Simulation summary

Q: What does harmonic transition-state theory on RPBE//rev-vdW-DF2 give for the reaction MoCl4* + H* → MoCl3* + HCl* on Si-terminated tetragonal MoSi2(112) (remark: the barrier may be too low, as DFT didn't follow the whole path)?
A: The log10 of the site-normalized forward rate constant in s⁻¹ at unit coverages, 200 °C is -0.9, the log10 of the site-normalized forward rate constant in s⁻¹ at unit coverages, 300 °C is 1.6, the log10 of the site-normalized forward rate constant in s⁻¹ at unit coverages, 400 °C is 3.4 and the log₁₀(k_−1/s⁻¹), reverse step, per site with θ = 1 for each reacting adsorbate, T = 300 °C is -4.4.

Task: estimate the HISS result for the F_O defect in amorphous InGaZnO4 with a low mass density of 5.24 g cm⁻³ (at an O site originally bonded to Ga at 1.82 Å, In at 2.15 Å, In at 2.19 Å, Fermi level at the conduction band minimum, against ½F2 and ½O2) (remark: a learned potential made the glass; not checked against measurements; one site in one model; includes a lasting rearrangement of the glass).
Answer: energy required to form the defect in charge state -1 0.27 eV

Q: What does r2SCAN molecular dynamics give for one impact of a neutral 15 eV He atom on bare W(100) (incident along the normal, on a line that passes 1.81 Å from W at the top and 1.89 Å from W at the top, slab at 0 K, depths below the host's highest atom, negative above it) (remark: one trajectory, not a mean)?
A: The net potential-energy increase ΔEp after 16.3 fs is 7.99 eV, the net potential-energy increase ΔEp after 19.9 fs is 7.39 eV, the net potential-energy increase ΔEp after 46.5 fs is 11.92 eV, the net potential-energy increase ΔEp after 56.4 fs is 11.91 eV, the net potential-energy increase ΔEp after 124.6 fs is 10.01 eV and the net potential-energy increase ΔEp after 195.7 fs is 8.40 eV.

Task: estimate the r2SCAN ΔSCF on r2SCAN+rVV10 geometries result for a surface Al atom (bonded to 6 Ni and 4 Al, and to C of the adsorbate; level with the adsorbate-free surface's top heavy atom) beside intact adsorbed CH2 on NiAl(110) (clean surface) (coverage 1.08 per nm²) (remark: its lab check passed, but had no case like this).
Answer: Al 2p3/2 CLS relative to the substrate component 0.34 eV, initial-state Al 2p3/2 chemical shift referenced to the substrate signal 0.39 eV and final-state relaxation term in BE(Al 2p3/2) − BE(substrate Al 2p3/2) -0.05 eV

Task: estimate the binary-encounter-Bethe (BEB) theory on Hartree-Fock orbitals with an ωB97M-V threshold result for gaseous AsMe2 (name: dimethylarsenic) (remark: not checked against measurements).
Answer: Maxwellian electron-impact ionization rate coefficient at Te = 2 eV 5.7e-16 m³/s, Maxwellian electron-impact ionization rate coefficient at Te = 3 eV 3.5e-15 m³/s, Maxwellian electron-impact ionization rate coefficient at Te = 5 eV 1.8e-14 m³/s and Maxwellian electron-impact ionization rate coefficient at Te = 10 eV 8.1e-14 m³/s

Q: What does (RPA+rSE)@PBEsol//r2SCAN+rVV10 give for the reaction Cl(surface) + HF(g) → F(surface) + HCl(g) on Si0.5Ge0.5(100)-(2×1), with one Cl on each dimer atom, after replacing 3.3 Cl per nm² by F (1.23 nm² cell) (remark: r2SCAN+rVV10 missed its lab check on metals; one random arrangement of the alloy)?
A: The mean reaction energy between zero coverage and this coverage is -0.24 eV.

Task: estimate the hybrid DFT (HSE06) result for an oxygen–indium divacancy in cubic In2O3 (charge 0, spin 1/2, on the In site with 6 O at a mean 2.19 Å, about C1 symmetry, nucleus: O with 4 In at 2.18 to 2.24 Å, 2.66 Å from the atom with the most spin) (remark: this charge is never the stable one).
Answer: atomic p spin population ρp (PAW sphere) 0.055 electrons

Q: What does DFT (LDA) give for La-substituted Al0.75Sc0.25N in the layered hexagonal phase, kept flat, with La at 8.33% cation-site occupancy (clamped to the wurtzite phase's (0001) plane at -1% biaxial strain, one quasi-random Al32Sc12La4N48 cell) (remark: not checked against measurements)?
A: The cell parameter a is 3.239 Å and the lattice parameter c is 4.592 Å.

Q: What does r2SCAN + T-matrix and Boltzmann transport give for vanadium on a lattice site in diamond (C) (charge +1, V relaxed off the site, no free-carrier scattering, 1e20 defects/cm³, 300 K, relaxation-time approximation) (remark: this method missed its lab check on dopants that give free carriers)?
A: The cut-off frequency below which phonon modes account for 50% of the lattice heat conduction is 5.0 THz and the MFP below which phonons contribute 50% of the lattice thermal conductivity is 1800 nm.

Q: What does DD-PBE0 give for interstitial O in amorphous In-Zn oxide (In:Zn = 1:3) (at a site where it rests at charge 0 as a peroxide ion, with O bonded to Zn at 2.06 Å, Zn at 2.06 Å, In at 2.40 Å, and O bonded to Zn at 1.96 Å, Zn at 2.16 Å, Zn at 2.24 Å, Fermi level at the conduction band minimum, against ½O2) (remark: a learned potential made the glass; not checked against measurements, and a related check on crystals missed; a single hole may be bound too weakly; one site in one model; a lower form of another sort isn't counted)?
A: The energy required to form the defect in charge state -1 is 0.78 eV.

Q: What does r2SCAN on HSE06 geometries give for the vacancy in Ge-I (at the measured lattice, charge -2, spin 1, about C3v symmetry, nucleus: Ge with 4 Ge at 2.45 to 2.47 Å, 4.27 Å from the atom with the most spin, mean of 6 alike) (remark: the ground state is unsure; probably depends on the cell's size; sensitive to the k-mesh; the isotropic part lacks core polarization)?
A: The isotropic ⁷³Ge hyperfine constant is -3.88 MHz and the ⁷³Ge axial hyperfine parameter b (defined by A∥ = a + 2b) is -1.07 MHz.

Q: What does DFT (r2SCAN) give for the P21/c monoclinic phase of ZrO2 with Ga dopants at 6.25% of cation sites and charge-neutralizing O vacancies at 1.56% of sites (clamped to the polar phase's (111) plane at +1% biaxial strain, in its own lowest orientation, one quasi-random Zr30Ga2O63 cell) (remark: not checked against measurements)?
A: The average clamped static dielectric constant is 23.4, the static εzz at fixed strain, z along the film normal, the long axis at about 55° and the twofold axis at about 55° to z, and z within the obtuse angle is 24.5, the ε∞ (mean) is 4.97, the lowest principal static κ at fixed strain is 21.8, the intermediate principal low-frequency dielectric constant at constant strain, ionic plus electronic is 22.3 and the maximum principal value of the clamped static dielectric tensor (constant strain) is 26.1.